formula & symmetry & functional & result \\
\hline
Y4SbAs2P & P2/m & r2SCAN+rVV10 & Vzz at the Sb nucleus -1.08 ×10²¹ V/m²; EFG asymmetry (Sb) 0.85; magnitude of the Sb quadrupole coupling constant 14.2 MHz; position of the highest-frequency peak in the antimony NQR spectrum 3.85 MHz; Vzz at the P nucleus 0.30 ×10²¹ V/m²; EFG asymmetry (P) 0.81 \\
monoclinic MnTl₂Sb₂S₆ & C2/m & r2SCAN+rVV10 & Vzz at the Tl nucleus -11.3 ×10²¹ V/m²; EFG asymmetry (Tl) 0.16; Vzz at the Mn nucleus -0.78 ×10²¹ V/m²; EFG asymmetry (Mn) 0.27; magnitude of the Mn quadrupole coupling constant 6.22 MHz; position of the highest-frequency peak in the manganese NQR spectrum 1.84 MHz \\
orthorhombic barium indium phosphide Ba₃InP₃ & Pnma & r2SCAN+rVV10 & Vzz at the In nucleus -6.18 ×10²¹ V/m²; EFG asymmetry (In) 0.35; magnitude of the In quadrupole coupling constant 115 MHz; position of the highest-frequency peak in the indium NQR spectrum 19.1 MHz \\
Hf2MoZn2 & Cmmm & r²SCAN & Vzz at the Hf nucleus 14.3 ×10²¹ V/m²; EFG asymmetry (Hf) 0.63; magnitude of the Hf quadrupole coupling constant 1164 MHz; position of the highest-frequency peak in the hafnium NQR spectrum 239 MHz; Vzz at the Mo nucleus -2.93 ×10²¹ V/m²; EFG asymmetry (Mo) 0.04 \\